Computed values

- wurtzite Zn₀.₆₇Mg₀.₃₃O(0001) capacitor with short-circuited Mo(110) electrodes, 8 cation planes thick, ordered alloy with zigzag chains of the rarer cation, bcc Mo strained to fit the film, single domain, at the interface that the polarization points toward: r²SCAN+rVV10 (remark: not checked against measurements; the electrode is strained by up to 5.3%; an interface reacted; the film reconstructed here) density of atomic contacts across the interface between film-side Mg and electrode-side Mo 6.1 per nm², minimum Mg(film)–Mo(electrode) interatomic distance d_min 2.85 Å, avg. contact length, film Mg to electrode Mo 3.10 Å